Calculated properties

Calculations on a sheet of Sn3GeTe4 with GGA-PBE (remark: doubtful) yield an IP of 4.0 eV.
With GGA-PBEsol, we obtain for a sheet of HfSnS4 an IP of 6.9 eV.
Calculations on a 2D sheet of In$_{5}$GaSe$_{6}$ with HSE06 hybrid DFT (remark: doubtful) yield an IP of 6.4 eV.
With HSE06@PBE, we obtain for a 2D sheet of GaS (gallium(II) sulfide) an IP of 6.5 eV.
Calculations on a sheet of W2MoS6 with HSE06@PBE yield an IP of 6.0 eV.
Calculations on a 2D sheet of GeP (germanium phosphide) (+1.5% equibiaxial in-plane strain) with WC yield an IP of 5.7 eV.
With GGA-PBEsol, we obtain for a 2D sheet of In$_{2}$Ga$_{2}$Se$_{3}$Te (+3% equibiaxial in-plane strain) (remark: doubtful) an IP of 5.5 eV.
Calculations on a 2D sheet of ordered Sn$_{0.5}$Ge$_{0.5}$O with RPBE (remark: doubtful) yield an IP of 5.5 eV.
Calculations on a 2D sheet of PbSnS$_{2}$ (+0.75% equibiaxial in-plane strain) with GGA-PBE (remark: doubtful) yield an IP of 4.8 eV.
With GGA-PBE, we obtain for a 2D sheet of BiCl$_{3}$ (bismuth chloride) (+1.2% equibiaxial in-plane strain) an IP of 7.4 eV.
With DFT-LDA, we obtain for a 2D sheet of NbReS$_{4}$ an IP of 6.0 eV.
Calculations on a 2D sheet of BiSb$_{3}$Se$_{6}$ (+2.25% equibiaxial in-plane strain) with GGA-PBEsol yield an IP of 5.6 eV.
Calculations on a sheet of TiSSe with GGA-PBEsol yield an IP of 6.1 eV.
Calculations on a 2D sheet of WSSe (+1% equibiaxial in-plane strain) with HSE06@PBE yield an IP of 5.6 eV.
Calculations on a 2D sheet of ordered WSe$_{1.5}$Te$_{0.5}$ (uniaxial ΔL/L$_{0}$ = +3% along the in-plane direction orthogonal to a shortest lattice vector) with PBE+SOC (remark: doubtful) yield an IP of 4.9 eV.
With DFT-LDA, we obtain for a 2D sheet of InSe (indium monoselenide) (+3% equibiaxial in-plane strain) an IP of 6.0 eV.
Calculations on a 2D sheet of ZrSSe (+3% equibiaxial in-plane strain) with HSE06@PBE (remark: doubtful) yield an IP of 6.6 eV.
With r2SCAN meta-GGA, we obtain for a sheet of Ge2PBr (-2.4% biaxial strain in its plane) an IP of 5.5 eV.
With HSE06 hybrid DFT, we obtain for a 2D sheet of NiF$_{2}$ (nickel fluoride) an IP of 9.8 eV.
With LAK, we obtain for a sheet of InS an IP of 6.7 eV.
Calculations on a sheet of WMoS4 (-1.5% uniaxial strain along a shortest lattice vector) with GGA-PBEsol yield an IP of 5.8 eV.
With PBE+U, we obtain for a 2D sheet of Cr$_{4}$S$_{3}$OBr$_{4}$ (+1% equibiaxial in-plane strain) (remark: doubtful) an IP of 6.4 eV.
With GGA-PBE, we obtain for a 2D sheet of ordered SnSe$_{0.5}$Te$_{0.5}$ (+2% equibiaxial in-plane strain) an IP of 4.4 eV.
With r2SCAN meta-GGA, we obtain for a 2D sheet of ZrCl$_{2}$ (zirconium dichloride) an IP of 4.7 eV.
With SCAN, we obtain for a 2D sheet of WMoS$_{2}$Te$_{2}$ an IP of 5.3 eV.
Calculations on a 2D sheet of ordered W$_{0.5}$Mo$_{0.5}$O$_{3}$ (uniaxially strained by +2.4% along a shortest lattice vector, transverse dimensions unchanged) with HSE06@PBE (remark: doubtful) yield an IP of 9.2 eV.
Calculations on a 2D sheet of Nb$_{2}$MoWS$_{8}$ (-1% equibiaxial in-plane strain) with DFT-LDA yield an IP of 6.2 eV.
Calculations on a 2D sheet of HfZrS$_{2}$Se$_{2}$ with GGA-PBE yield an IP of 6.0 eV.
With GGA-PBE, we obtain for a 2D sheet of VSe$_{2}$ (vanadium diselenide) an IP of 5.5 eV.
Calculations on a 2D sheet of ordered WTe$_{1.5}$S$_{0.5}$ with rVV10 (remark: doubtful) yield an IP of 5.2 eV.
With PBE+D3(BJ), we obtain for a 2D sheet of ordered AlSe$_{0.5}$S$_{0.5}$ an IP of 5.9 eV.
With HSE06@PBE, we obtain for a 2D sheet of ordered WSe$_{0.5}$Te$_{1.5}$ (remark: doubtful) an IP of 5.0 eV.